Simulation summary

We ran PBE on trigonal ordered ZnS<sub>0.5</sub>Se<sub>0.5</sub> [No. 156] (+1% biaxial strain in the (0001) plane, other dimensions held) and found that its lowest optical-branch frequency at the BZ center (negative for an imaginary mode) is 61.60 cm⁻¹, its average ε<sub>∞</sub> is 6.537 and its mean long-wavelength refractive index is 2.557.
When tetragonal YScN<sub>2</sub> [No. 123] (+2% uniaxial strain along [110], other dimensions held) is calculated with PBEsol, the lowest optical-branch frequency at the BZ center (negative for an imaginary mode) is -175.0 cm⁻¹.
We ran PET-OMat-S+D3(BJ) (machine-learned potential) on pyrite-type MgTe<sub>2</sub> [No. 205] (-1.5% biaxial strain in the (111) plane) and found that its lowest optical-branch frequency at the BZ center (negative for an imaginary mode) is 57.42 cm⁻¹.
When wurtzite AlN [No. 186] (-2.4% biaxial strain in the (10-10) plane, other dimensions held) is calculated with r2SCAN+D3(BJ), the lowest optical-branch frequency at the BZ center (negative for an imaginary mode) is 248.7 cm⁻¹ and the average ε<sub>∞</sub> is 4.120. Experiment gives unstrained AlN (P63mc) an electronic permittivity of 4.6.
When orthorhombic K<sub>2</sub>PbAs<sub>2</sub> [No. 72] is calculated with PET-OMAD-S (machine-learned potential), the lowest optical-branch frequency at the BZ center (negative for an imaginary mode) is 30.73 cm⁻¹.
We ran PBEsol on cubic CoHf<sub>2</sub> [No. 225] and found that its lowest optical-branch frequency at the BZ center (negative for an imaginary mode) is 159.7 cm⁻¹.
We ran PBE on a 2D form of VSSe and found that its lowest optical-branch frequency at the BZ center (negative for an imaginary mode) is 152.2 cm⁻¹.
We ran GFN1-xTB (tight binding) on orthorhombic ordered Ge<sub>0.125</sub>Si<sub>0.875</sub> [No. 35] and found that its lowest optical-branch frequency at the BZ center (negative for an imaginary mode) is 86.84 cm⁻¹.